{"compound": "reduced-density amorphous InGaZnO4 (ρ = 5.24 g cm⁻³)", "system": "O atom (neighbours Ga at 2.00 Å (which has 5 O), Zn at 2.03 Å (5 O), Zn at 2.08 Å (4 O), In at 2.10 Å (4 O); 2.91 Å from the defect) at an O vacancy (charge +2; the missing O was bonded to 1 In, 1 Ga and 1 Zn; nearest metals In at 2.6 Å, Zn at 2.9 Å and Zn at 3.4 Å)", "method": "DFT-r2SCAN", "remark": "such values missed their lab check; a learned potential made the glass; includes a lasting rearrangement of the glass", "oxygen-17 quadrupolar coupling C_Q [MHz]": -2.30, "η (EFG)": 0.52}